{"formula": "Mo3Al", "sg": "Pm-3n, no. 223", "case": "aluminum self-interstitial", "xc": "RPBE", "remark": "not checked against measurements", "effective formation energy (stoichiometric crystal at 300 °C) [eV]": 6.60}
{"formula": "W (tungsten)", "sg": "Im-3m, no. 229", "case": "H interstitial at the 1/2⟨111⟩ 71° mixed dislocation, 1/2⟨111⟩(110) slip system, dislocation line along ⟨111⟩, one defect every 8.2 Å along the dislocation", "xc": "r2SCAN on PBEsol geometries", "remark": "this method missed its lab check", "binding energy to the dislocation (positive if they attract) [eV]": 0.90}
{"formula": "gaseous AlMe2(NH3)", "case": "name: amminedimethylaluminium", "xc": "CCSD(T)//ωB97X-D3(BJ)", "remark": "not checked against measurements; spin-contaminated", "vertical electron affinity [eV]": 0.26}
{"formula": "aqueous equilibrium [SiO(OH)3]⁻ + C2H4O2 ⇌ [Si(C2H3O2)(OH)4]⁻", "case": "ligand, in any protonation state: acetate", "xc": "ωB97M-V/SMD//B3LYP-D4 with 12 explicit outer waters plus a DLPNO-CCSD(T) correction found without them", "remark": "not checked against measurements, and ωB97M-V/SMD's mean absolute error on binding constants is 1.8 log units", "log10 of the equilibrium constant at 25 °C": -1.8}
{"formula": "sapphire (alumina)", "case": "defect pair of a magnesium atom occupying an aluminum lattice site and an aluminum vacancy, charge -1, spin 1/2, about C1 symmetry, nucleus: Mg with 5 O at 1.90 to 2.07 Å, part of the defect, 3.74 Å from the atom with the most spin", "xc": "r2SCAN on HSE06 geometries", "remark": "the ground state is unsure", "quadrupole coupling eQVzz/h of ²⁵Mg [MHz]": 10.1, "net spin on the atom (in its Voronoi cell) [electrons]": 0.000}
{"formula": "fluorinated (-111) facet of m-HfO2 carrying 18.3 F per square nanometre", "case": "ligand transfer F* + SiCl3(CH3) → Cl* + SiFCl2(CH3), which hands Cl to a top Hf atom (originally bonded to 5 F and 3 O), in-plane supercell area: 1.31 nm2", "xc": "ωB97M-V//r2SCAN+rVV10", "remark": "r2SCAN+rVV10 missed its lab check on barriers; the product has a lower form; the starting site has a lower form; the surface is metastable, as it has a lower form", "overall barrier (largest rise from any state to a later one, desorption included) [eV]": 1.26}
{"formula": "free-standing wurtzite (P6_3mc) AlN(0001) slab with 6 cation layers", "case": "2×2 supercell, 2 F⁻ adsorbed on the positive surface and as many H⁺ on the negative surface per 33 Å² cell", "xc": "r2SCAN+rVV10", "remark": "not checked against measurements", "mean bond length of N bound to 3 cations (at the polarization's negative face) [Å]": 1.79, "mean Bader charge of N bound to 3 cations (at the polarization's negative face) [e]": -2.36, "mean bond length of NH bound to 3 cations (at the polarization's negative face) [Å]": 1.89, "mean Bader charge of NH bound to 3 cations (at the polarization's negative face) [e]": -1.63}
{"formula": "pristine rhodium (111) substrate", "case": "surface Rh atom (bonded to 9 Rh, and to O of the adsorbate; 0.1 Å above the adsorbate-free surface's top heavy atom; one of 2 alike) beside intact adsorbed hexafluoroacetylacetone (enol), surface coverage 1.01 nm⁻²", "xc": "PBEsol ΔSCF on r2SCAN+rVV10 geometries", "remark": "its lab check passed, but had no case like this", "core-level Rh 3d5/2 binding energy (from the Fermi level, calibrated to one measured line) [eV]": 306.84, "core-level Rh 3d5/2 binding-energy shift (relative to the substrate's own line) [eV]": -0.38}
{"formula": "Mo(110), with half a layer of O in threefold hollows (2×1)", "case": "O atom (bonded to C) of intact adsorbed tricarbonyl(2,3-dimethylbutadiene)ruthenium, coverage 0.89 per nm²", "xc": "RPBE ΔSCF on r2SCAN+rVV10 geometries", "remark": "its lab check passed, but had no case like this; at best metastable, as a reacted form is lower", "core-level O 1s binding energy (from the Fermi level, calibrated to one measured line) [eV]": 532.73}
{"formula": "added Ag atom in a-Ti35Al15N50", "case": "relaxed from the largest voids, site-averaged", "xc": "PBEsol on r2SCAN geometries", "remark": "the same calculation in r2SCAN missed its lab check; a learned potential made the glass; single hops understate the barrier to diffusion", "barrier of the easiest single hop [eV]": 1.60, "solution energy at the easiest hop's saddle (against bulk Ag) [eV]": 3.09}
{"formula": "[MoO2(H2PO4)2(OH)(H2O)]⁻ anion in water", "case": "octahedral, singlet, ligand bound by 2 phosphoryl O, protonated at phosphoryl O ×4; ligand, in any protonation state: phosphate", "xc": "B3LYP-D4/C-PCM with 12 explicit outer waters", "mean bond length from Mo to the ligand's phosphoryl O [Å]": 2.066, "mean bond length from Mo to oxo [Å]": 1.712, "mean bond length from Mo to hydroxide [Å]": 1.920, "mean bond length from Mo to water [Å]": 2.341, "number of hydrogen bonds donated to the outer waters": 5, "number of hydrogen bonds accepted from the outer waters": 6}
{"formula": "gaseous CaI", "case": "name: calcium monoiodide", "xc": "ωB97X-D3(BJ)", "Hirshfeld charge on the Ca atom [e]": 0.38, "Hirshfeld charge on the I atom [e]": -0.38, "Hirshfeld spin population on the Ca atom": 0.96, "Hirshfeld spin population on the I atom": 0.04}
{"formula": "gas-phase dissociative electron attachment e⁻ + InH3(NHMe2) → InH2(NHMe2) + H⁻", "xc": "B2GP-PLYP-D3(BJ)//ωB97X-D3(BJ)", "remark": "not checked against measurements", "thermochemical threshold energy at 0 K [eV]": 2.60}
{"formula": "adlayer of SiCl on the Si-terminated (10-12) surface of TaSi2", "case": "periodic surface cell of 1.53 square nanometres", "xc": "optB88-vdW//rev-vdW-DF2", "remark": "not checked against measurements", "mean formation energy per adsorbate (0.7 per nm², against SiH4(g), HCl(g) and H2(g)) [eV]": -1.46, "mean formation energy per adsorbate (2.6 per nm², against SiH4(g), HCl(g) and H2(g)) [eV]": -1.50, "mean formation energy per adsorbate (3.9 per nm², against SiH4(g), HCl(g) and H2(g)) [eV]": -1.51, "mean formation energy per adsorbate (7.9 per nm², against SiH4(g), HCl(g) and H2(g)) [eV]": -1.26, "mean formation energy per adsorbate (8.5 per nm², against SiH4(g), HCl(g) and H2(g)) [eV]": -1.17, "mean formation energy per adsorbate (11.8 per nm², against SiH4(g), HCl(g) and H2(g)) [eV]": -0.78}
{"formula": "peroxide center from intrinsic hole trapping (q = +2) in amorphous indium-gallium-zinc oxide with a metal atom ratio of 1:2:1", "case": "residing within a few Å of an O atom with states at the top of the valence band, original first shell: Ga at 1.78 Å, Zn at 1.96 Å, In at 2.02 Å", "xc": "DD-PBE0", "remark": "a learned potential made the glass; not checked against measurements, and a related check on crystals missed; a single hole may be bound too weakly; one site in one model; includes a lasting rearrangement of the glass", "effective correlation energy U [eV]": -0.67}
{"formula": "diamond cubic Si", "sg": "Fd-3m", "case": "interstitial C", "xc": "DD-RSH-CAM", "remark": "a charge may not be stable; a lower state may be missing; this method missed its lab check", "transition level above valence band (0/-1) [eV]": 1.02, "transition level below conduction band (0/-1) [eV]": 0.07, "measured": "Si (Fd-3m): defect level above the valence band 1 eV (for C, acceptor (0/-), interstitial), defect level below the conduction band 0.1 eV (for C, interstitial C, acceptor)"}
{"formula": "gas-phase reaction BH2(NHtBu) → BH + tBuNH2", "xc": "PBE0-D3(BJ)", "remark": "not checked against measurements", "reaction enthalpy at 298 K [kJ/mol]": 519.8, "reaction entropy at 298 K and 1 bar [J/(mol K)]": 149}
{"formula": "one Al atom on free-standing monolayer 1H-WSe2 with one W vacancy", "xc": "r2SCAN+rVV10", "remark": "this method missed its lab check", "binding energy (at its deepest site, against the free atom, positive if bound) [eV]": 6.91, "energy relative to bulk Al (at its deepest site) [eV]": -3.17, "energy relative to an adatom on the pristine sheet (at its deepest site) [eV]": -5.95}
{"formula": "elementary step SiFI3* + * → SiI3* + F* on tetragonal MoSi2(112) with Si termination", "xc": "optB88-vdW//rev-vdW-DF2", "remark": "not checked against measurements; an adsorbate has partly split", "reaction energy (each species adsorbed separately) [eV]": -0.32}
{"formula": "amorphous InGaZnO4 of low density (5.24 g/cm³)", "case": "Zn atom (bonded to 4 O at 1.89 to 2.10 Å), defect-free, quenched sample 1", "xc": "HSE06 on r2SCAN geometries", "remark": "such values missed their lab check; a learned potential made the glass", "quadrupole coupling C_Q of ⁶⁷Zn [MHz]": -27.1}
{"formula": "vacuum-separated ZrO2 (001) slab containing 6 cation layers and constructed from the monoclinic structure (space group P21/c)", "case": "pristine surface, (1×2) cell", "xc": "r2SCAN+rVV10", "remark": "not checked against measurements", "surface stress along the cell's 5.13 Å edge (positive if tensile) [N/m]": -0.49, "surface stress perpendicular to the cell's 5.13 Å edge (positive if tensile) [N/m]": 2.33, "magnitude of the shear surface stress along the cell's 5.13 Å edge [N/m]": 0.08}
{"formula": "the aqueous cleavage of the Si-O bond of SiH3-OSiH3 (a cluster model of hydrogen silsesquioxane) by OH⁻", "case": "3 further explicit waters, etchant at 1 mol/L, associative path", "xc": "ωB97M-V/SMD//B3LYP-D4", "remark": "this method missed its lab check; rough, as its top isn't a saddle", "Gibbs energy barrier at 25 °C (largest rise from the reactants or any minimum reached first) [kJ/mol]": 37.3, "log10 of the Eyring rate per bond in s⁻¹ (25 °C, 1 mol/L of etchant)": 6.3}
{"formula": "wurtzite-structure Al0.67Sc0.33N with 8.33% of its cation sites occupied by Ga", "case": "(0001) thin film under 0% biaxial strain, one quasirandom Al28Sc16Ga4N48 supercell, monodomain state", "xc": "r2SCAN+rVV10", "remark": "not checked against measurements", "elastic constant C11 [GPa]": 309, "elastic constant C12 [GPa]": 151, "elastic constant C13 [GPa]": 133, "elastic constant C33 [GPa]": 211, "elastic constant C44 [GPa]": 99}
{"formula": "amorphous In-Zn oxide (In:Zn = 1:1)", "case": "In atom (bonded to 5 O; to 6 O without the defect; 2.53 Å from the defect) at an O vacancy holding two H (charge 0; as two H on metals; the missing O was bonded to 4 In; nearest metals In at 2.1 Å, In at 2.1 Å, In at 2.3 Å, In at 2.5 Å and In at 3.5 Å)", "xc": "r2SCAN", "remark": "such values missed their lab check, which had only other elements; a learned potential made the glass; includes a lasting rearrangement of the glass", "quadrupole coupling C_Q of ¹¹⁵In [MHz]": -214, "field-gradient asymmetry η": 0.84}